DFT-r2SCAN predicts that NaCa4B3N6 [Im-3m] has a magnetic moment of 0.0 μB/atom.

PBE0 gives scheelite-type zirconium germanate a magnetic moment of 0.0 μB/atom.

DFT-PBEsol predicts that BIr3Sc [Pm-3m] has a magnetic moment of 0.0 μB/atom.

DFT-r2SCAN predicts that Li2HfF6 (lithium hexafluorohafnate) [P-31m] has a magnetic moment of 0.0 μB/atom.

DFT-r2SCAN gives GaSiO3 [I41/a] a magnetic moment of 0.0 μB/atom.

DFT-r2SCAN gives Hf3In3Rh2 [P-62m] a magnetic moment of 0.0 μB/atom.

DFT-r2SCAN predicts that ScPdSn [P-62c] has a magnetic moment of 0.0 μB/atom.

DFT-r2SCAN predicts that NaCl-type GeTh has a magnetic moment of 0.0 μB/atom.